Within r²SCAN+SOC, the (110) Ru<sub>4</sub>VSc<sub>3</sub> surface (P4/mmm) (6.6 Å slab) is found to have a computed band gap E<sub>g</sub> of 0.00 eV. Zr2Ti2CuAg (Pm) was studied in PET-OMat-S (machine-learned potential), where its V/N equals 18.5 Å³ per atom. The point defect Va<sub>Pd</sub><sup>×</sup> (site 2 of 5) in AlPd<sub>14</sub>V (P4/mmm) (supercell size: 32 atoms, reference: pure elements) was studied in DFT (r2SCAN), where its defect formation energy equals 1.11 eV. the (11-20) AlAgSe<sub>2</sub> surface (P3m1) (5.6 Å slab) was studied in DFT (r2SCAN), where its electron affinity χ equals 3.84 eV. Within rVV10, NbCoTe2 (Cmce) is found to have an E<sub>f</sub> of -0.30 eV/atom. The point defect Nb<sub>V</sub> (site 2 of 3) in PdV<sub>5</sub> (C2/m) (1 out of 20) was studied in PET-OMat-S (machine-learned potential), where its substitutional energy equals 0.31 eV. Cl substituting for Br in TiOBr (Pmmn) (1 in 8) was studied in rVV10 (remark: doubtful: the average over energy may be far from the value at the Fermi level itself, and can even change the other way), where its average DOS within approximately ±0.4 eV of the Fermi level equals 0.565 states/eV per atom. Pd<sub>5</sub>NiSi<sub>3</sub> (Amm2) was studied in DFT (PBEsol), where its average DOS within approximately ±0.4 eV of the Fermi level equals 0.251 states/eV per atom and its largest normal-mode wavenumber at the simulation cell's Brillouin-zone center equals 387.9 cm⁻¹. Within DFT (LDA), Pd<sub>2</sub>ZrMg (Cmcm) is found to have an average DOS within approximately ±0.4 eV of the Fermi level of 0.634 states/eV per atom. Within DFT (PBEsol), the point defect Bi<sub>Se</sub> (next to 3 Cd and 1 Zn) in Zn<sub>5</sub>Cd<sub>3</sub>S<sub>5</sub>Se<sub>3</sub> (Pm) (1 out of 6) (remark: doubtful) is found to have a substitutional energy of 2.56 eV. Ga substituting for Mg in MgZnS2 (P-4m2) (1 in 8) was studied in r²SCAN+D3(BJ)-ATM, where its total spin moment per cell equals 0.980 Bohr magnetons and its largest on-site spin moment equals 0.268 Bohr magnetons. the (110) InBN<sub>2</sub> surface (I-42d) (9.5 Å slab) was studied in MGGAC, where its computed band gap E<sub>g</sub> equals 1.41 eV. Pd<sub>3</sub>Pt<sub>2</sub>Fe<sub>4</sub> (C2/m) was studied in hybrid DFT (HSE06), where its average DOS within approximately ±0.2 eV of the Fermi level equals 0.336 states/eV per atom, its spin polarization near E<sub>F</sub> equals -39.75 % and its largest on-site spin moment equals 3.596 Bohr magnetons. Within RS-DDH, S substituting for O (site 3 of 4) in La3AlO6 (Cmc21) (1 in 24) is found to have a computed largest spacing between adjacent energy levels near the Fermi level of 6.145 eV and a computed HOMO-LUMO gap of 6.145 eV. Within DFT (r2SCAN), PdCo (P3m1) is found to have an a-axis lattice constant of 2.665 Å and a unit cell dimension c of 25.48 Å. Within DFT (r2SCAN), the point defect Va<sub>Pd</sub><sup>×</sup> (4-fold site) in ZnPd<sub>3</sub>O<sub>6</sub> (Cmmm) (40-site supercell) is found to have a total spin moment per cell of 1.999 Bohr magnetons and a largest on-site spin moment of 0.332 Bohr magnetons.